First-principles data

r2SCAN+rVV10 predicts that CdYRbTe3 (No. 63) has a ρ of 5.27 g/cc and a cohesive energy of 3.61 eV atom⁻¹.